Calculated properties

When Ge3Si in P-3m1 (+2% biaxial strain in the (11-20) plane, other dimensions held) is calculated with GFN1-xTB (tight binding), the energy relative to the unstrained cell is 9.248 meV/atom and the mean in-plane stress, positive in tension is 2.969 GPa.
When AlB7P8 in P-6m2 (pressurized to 6 GPa) is calculated with r2SCAN+D3(BJ), the volume is 15 Å³ per atom.
When manganese monoselenide in R-3m ((11-20) plane strained biaxially by +2%) is calculated with HSEsol, the largest spin moment on one atom is 4.407 μB.
We ran SevenNet-0+D3(BJ) (machine-learned potential) on BiIn2SbTe6 in R3m (-2% biaxial strain in the (001) plane) and found that its energy relative to the unstrained cell is 4.125 meV/atom and its mean in-plane stress, positive in tension is -1.071 GPa.
We ran PET-OMAD-S (machine-learned potential) on ordered Hf0.5Ti0.5O2 in P-421m (+1% [100] uniaxial strain, lateral dimensions fixed) and found that its energy relative to the unstrained cell is 0.847 meV/atom and its uniaxial stress, positive in tension is 2.499 GPa.
We ran rVV10 on GeBi2Sb2S7 in P3m1 and found that its formation energy is -0.4 eV per atom.
When PbTi2SnO6 in P4/mmm (at 1.5 GPa) is calculated with DFT (PBE), the hole mass (harmonic mean over directions) is 0.413 m_e.
We ran DFT (PBEsol) on the indium tantalum carbide InTaC2 in P63mc and found that its mean electron effective mass is 0.71 electron masses.